Simulation summary

CaCo2P2 (No. 129), (100)-oriented surface, 7.7 Å film | GGA-PBEsol | electron work function 3.9 eV
NiAsS (Pca21), (100) surface, 5.6 Å film | r²SCAN | electron work function 5.1 eV
Ti2Ta4Nb (P-1), (010) surface, 6.1 Å film | GGA-PBEsol | electron work function 4.1 eV
Zr2Ti4MoN7 (No. 12), (001)-oriented surface, 13.5 Å film | MS0 | electron work function 2.1 eV
CaMgIn (No. 62), (001)-oriented surface, 17.5 Å film | AM05 | electron work function 2.4 eV
HfZr2Zn3 (No. 123), (110)-oriented surface, 7.0 Å film | AM05 | electron work function 3.4 eV
HfZr2Cu (No. 123), (110)-oriented surface, 6.7 Å film | r²SCAN | electron work function 3.8 eV
Zr6N2O (No. 58), (001)-oriented surface, 14.6 Å film | HISS | electron work function 2.9 eV
Hf2TaSSe5, freestanding sheet | HSE12s (remark: doubtful) | electron work function 5.0 eV
TaW4Mo5 (No. 123), (101)-oriented surface, 6.2 Å film | HSE06 | electron work function 3.8 eV
Ti3MoRh2 (No. 164), (10-10)-oriented surface, 7.5 Å film | GAM | electron work function 3.5 eV
Mg3Zn2Sn (No. 123), (110)-oriented surface, 9.4 Å film | LDA | electron work function 3.9 eV
ZrAgAl, (001) slab, about 11 Å thick (on the ordered crystal's own axes) | GAM | electron work function 3.8 eV
Y8Al (I4/mmm), (110) surface, 14.8 Å film | AM05 | electron work function 2.2 eV
Sc4Pt2AgZn (No. 166), (11-20)-oriented surface, 4.7 Å film | HISS | electron work function 3.6 eV
AgCu2GaS4 (No. 31), (110)-oriented surface, 9.7 Å film | GGA-PBEsol | electron work function 5.8 eV
Pd2P (No. 225), (311)-oriented surface, 8.5 Å film | vdW-DF3-opt2 | electron work function 5.0 eV
Ir2In5 (No. 15), (001)-oriented surface, 7.6 Å film | r²SCAN | electron work function 4.2 eV
Nb3WCN3 (No. 156), (11-20)-oriented surface, 5.9 Å film | GGA-PBEsol | electron work function 4.2 eV
IrGa2O6, (010) slab, about 10 Å thick (on the ordered crystal's own axes), with S for the outermost O | GGA-PBEsol | electron work function 6.0 eV
Hf2WGa2 (No. 127), (100)-oriented surface, 6.9 Å film | GGA-PBEsol | electron work function 3.8 eV
MgPtIn4 (I4/mcm), (100) surface, 10.3 Å film | r²SCAN | electron work function 4.0 eV
Pd2AuIn2 (No. 127), (100)-oriented surface, 7.4 Å film | v2-sregTM | electron work function 4.5 eV
TaV2Fe3 (P4/mmm), (101) surface, 10.7 Å film | HSE06 | electron work function 3.7 eV